formula, space group, case, theory, remark, result
ordered Zr0.5Ti0.5W2Mo3, C2/m, -, PBEsol, without LO-TO splitting, highest-frequency Γ mode without LO–TO splitting 290 cm⁻¹
Mg3Mn3Se4Te2, P3m1, "+3% biaxial strain in the (0001) plane, other dimensions held", r²SCAN, not the ground state, max. atomic spin moment ms 4.578 μB; energy difference ΔE with respect to the unstrained lattice 16.02 meV per atom; mean in-plane normal stress in the tension-positive convention 2.865 GPa
In2Ga3BN6, Pmm2, -, optB88-vdW, -, hole effective mass mh* harmonically averaged over directions 0.268 m_0
Ga8PAs3Sb4, R3m, on the lattice of Al8PAs3Sb4, HISS+SOC, doubtful: the gap is so narrow that the bands may be crossed or inverted, "theoretical direct gap Eg,dir 0.024 eV"
Ti4Fe, I4/m, -0.8% (001) biaxial strain, EAM (force field), without LO-TO splitting, highest-frequency Γ mode without LO–TO splitting 304 cm⁻¹
Zr2HfC2N, P-3m1, -, PET-OMAD-S (machine-learned potential), -, bulk modulus B0 230 GPa
NiInBi, P63mc, -, r²SCAN, -, DOS near EF (about ±0.2 eV) 0.533 states/eV per atom
TaAlC2, P4/mmm, -, PBEsol, -, theoretical density 9.295 g/cm^3; average nearest-neighbor distance 2.176 angstrom; a 3.077 angstrom; cell length c 4.376 angstrom; mean Ta-site bond distance (CN = 6) 2.180 angstrom
CaCdOS, P63mc, on the lattice of CaCdOSe, r²SCAN, -, min. optical phonon freq. at Γ (imag. as negative) 47.56 cm⁻¹; mean high-frequency relative permittivity 4.539; long-wavelength index of refraction (isotropic average) 2.130; optical birefringence (extraordinary minus ordinary) -0.061
Ta3Pt, Pm-3n, -, HISS+SOC, -, volume 17 A^3/atom
Sn2Ge3Se6, C2, -, r²SCAN, -, average bond length from Sn to its 6 closest atoms 2.848 angstrom; average bond length from Ge to its 6 closest atoms 2.846 angstrom
InAl2BP4, P3m1, -, PBEsol, -, "min. optical phonon freq. at Γ (imag. as negative) 52.44 cm⁻¹; lattice thermal conductivity at room temperature, averaged over x, y and z 5.758 W m⁻¹ K⁻¹; lattice contribution to the thermal conductivity normal to the c axis at room temperature 6.054 W m⁻¹ K⁻¹; lattice thermal conductivity in the c direction at room temperature 5.167 W m⁻¹ K⁻¹; orientation-averaged phonon thermal conductivity at room temperature for isotopically pure material 5.764 W m⁻¹ K⁻¹"
ZrVAg, P4/nmm, at 7.5 GPa, SCAN, -, theoretical bandgap 0.0 eV
Nb3Rh, Pm-3n, -, vdW-DF-cx, -, heat of formation -0.3 eV atom⁻¹
Sr4AgAs, P2/m, -, rVV10, without LO-TO splitting, highest-frequency Γ mode without LO–TO splitting 144 cm⁻¹
indium(I) sulfide, Cmcm, -1.5% (001) biaxial strain, r²SCAN, -, DOS near EF (about ±0.2 eV) 0.192 states/eV per atom; mean in-plane normal stress in the tension-positive convention -2.141 GPa
Ba2Sb, I4/mmm, "ε_[110] = -1%, uniaxial", optB88-vdW, doubtful, DOS near EF (about ±0.2 eV) 0.616 states/eV per atom
ordered K0.5Li0.5I, Cmcm, -, LDA, -, heat of formation -1.7 eV atom⁻¹
molybdenum phosphide, P-6m2, -, RPA@r2SCAN, -, heat of formation -0.7 eV atom⁻¹
AlB4N5, Imm2, at 6 GPa, OFR2, -, volume 7 A^3/atom
LaLuNi6Cu4, P6/mmm, -, r²SCAN, -, "DOS near EF (about ±0.4 eV) 0.740 states/eV per atom; highest phonon frequency at q = 0 for the cell used in the calculation 321.1 cm⁻¹; E_mix (ref. LaNi3Cu2 and LuNi3Cu2, both P6/mmm) 5.857 meV per atom"
Ga2AlP2As, P-3m1, -, PBEsol, -, DOS near EF (about ±0.2 eV) 0.425 states/eV per atom; Hill shear modulus 37.77 GPa; Young's modulus E in the Hill approximation 100.0 GPa; second-order elastic constant C11 149.2 GPa; second-order elastic constant C12 64.29 GPa; second-order elastic constant C13 71.92 GPa
ordered In0.5Ga0.5P0.5Sb0.5, P3m1, "[0001], [1-100] shear strain component = +6.75%", PBEsol+D3, -, min. optical phonon freq. at Γ (imag. as negative) 39.56 cm⁻¹
V4In3, P6/mmm, -, PBEsol, not the ground state; doubtful, DOS near EF (about ±0.2 eV) 1.112 states/eV per atom; Hill shear modulus 47.41 GPa; Young's modulus E in the Hill approximation 125.5 GPa; second-order elastic constant C11 158.9 GPa; second-order elastic constant C12 114.2 GPa; second-order elastic constant C13 70.43 GPa